Simulation summary

## SiH2Cl2 adsorbed on bare rutile-phase GeO2(110), adsorbed as the whole molecule, 0.93 per square nanometre
r²SCAN+rVV10 results
remark: not checked against measurements; depends on the slab's thickness; at best metastable, as a reacted form is lower in r2SCAN+rVV10
adsorption energy (negative if bound): -0.85 eV

## InGaZnO4 in P2/m, N on O's site next to a vacancy of In, Ga and Zn ordered in rows, charge -1, spin 1/2, on the In site with 6 O at a mean 2.19 Å and the O site with 1 Ga and 3 In at a mean 2.15 Å, about C1 symmetry
DD-PBE0 on HSE06 geometries results
remark: this charge is never the stable one
net spin on all the Ga atoms: 0.00 electrons
net spin on all the In atoms: 0.01 electrons
net spin on all the N atoms: 0.70 electrons
net spin on all the O atoms: 0.30 electrons
net spin on all the Zn atoms: 0.00 electrons

## hydroxylated m-HfO2(001) at a bridging OH coverage of 7.6 nm⁻², Hf atom (bonded to 3 N and 2 C, and to 2 O of the surface) of intact adsorbed HfCp(NMe2)3, at a coverage of 0.95/nm²
r²SCAN ΔSCF on r²SCAN+rVV10 geometries results
remark: its lab check passed, but had no case like this; partly dissociated, with a bond stretched by over 18%; at best metastable, as a reacted form is lower; less sure for a transition metal in a compound
core-level Hf 4f7/2 binding-energy shift (relative to the substrate's own line): -0.69 eV
initial-state part of the Hf 4f7/2 shift (relative to the substrate's own line): -0.55 eV
final-state (screening) part of the Hf 4f7/2 shift (relative to the substrate's own line): -0.14 eV

## surface reaction SiClF3* → SiF3* + Cl* over ZrSi2(021), Si-terminated, axes c < a < b
RPBE//rev-vdW-DF2 results
remark: DFT didn't follow the whole path; the reactant is unbound in this method, so this means little
activation barrier from the adsorbed reactant: 1.12 eV

## amorphous Al2O3 with an unpassivated surface, ligand transfer O* + COCl2 → O-COCl* + Cl*, which hands Cl to a top Al atom (originally bonded to 3 O), cell area 1.11 nm²
rev-vdW-DF2//r²SCAN+rVV10 results
remark: not checked against measurements; one patch of a glass that a learned potential made
adsorption energy before reaction (negative if bound): -1.30 eV
reaction energy (from the separated reactants to the product, at the best site found): -2.61 eV

## amorphous oxide with a metal composition of In:Ga:Zn = 1:4:1, O atom (bonded to 2 Ga; to 3 Ga without the defect; 1.55 Å from the defect) at interstitial H (charge -1; as a hydroxyl; nearest metals Ga at 2.2 Å, Ga at 2.7 Å, Ga at 2.7 Å, Ga at 2.8 Å and In at 3.0 Å)
LAK on r²SCAN geometries results
remark: such values missed their lab check; a learned potential made the glass; metals trap two of the electrons, and in HSE06 such forms are almost never as stable as charge +1; includes a lasting rearrangement of the glass
quadrupole coupling C_Q of ¹⁷O: -4.04 MHz

## H/W(110) at a coverage of 14.2 atoms/nm², recoil ejection of WH from the surface, outward normal recoil on the WH moiety as a whole, bridging ligands shared with neighbours included, surface coordination 10 W-W/2 W-H/2 H-W, W 1.10 Å down from the highest atom, 0.85 nm² surface cell, 0 K, 11.74 eV, one trajectory
r²SCAN molecular dynamics results
angle of its flight from the normal (as the W comes clear): 25 degrees
kinetic energy of its lateral motion (as the W comes clear): 0.15 eV
kinetic energy of the slab (as the W comes clear): 0.84 eV
largest displacement in the slab (as the W comes clear): 0.38 Å

## gas-phase reaction CH3CH2NH2 → C2H4 + NH3
rev-vdW-DF2//PBE0-D3(BJ) results
remark: the same calculation in ωB97M-V missed its lab check on main-group barriers
activation enthalpy at 298 K (one step): 251.6 kJ/mol